Simulation summary

According to HSE06-D3(BJ)//r2SCAN+rVV10, the reaction O-H* + Ru(EtCp)(dmpd) → O-Ru(EtCp)* + Hdmpd (Ru(EtCp)(dmpd) = (2,4-dimethylpentadienyl)(ethylcyclopentadienyl)ruthenium) at a full inhibitor layer of acetic acid (bound by AcOH + OH* → C2H3O2* + H2O; 3.4 per nm²) on amorphous SiO2 with 4.1 OH per nm² (1.45 nm² cell) (remark: not checked against measurements; one patch of a glass that a learned potential made; the slab has a lower form) has a ΔE_rxn (separated reactants → adsorbed products) of 0.93 eV and a ΔE_rxn (separated reactants → separated products) of 1.49 eV.

At the r2SCAN+rVV10//rev-vdW-DF2 level, the Ru(0001) surface reaction H* + Zn(C2H5)* → C2H6* + Zn* (remark: this method puts whole depositions too far uphill) shows a reaction energy for separately adsorbed reactants and products of -0.02 eV.

According to optB88-vdW//r2SCAN+rVV10, the reaction Si(OH)(OtBu)3 → Si(OtBu)3* + OH* (Si(OH)(OtBu)3 = tris(tert-butoxy)(hydroxy)silane) on clean (110) surface of molybdenum (A = 1.12 nm² per cell) (remark: not checked against measurements) has a reaction energy with the products still adsorbed and the surface annealed, referenced to the separated reactants of -2.53 eV.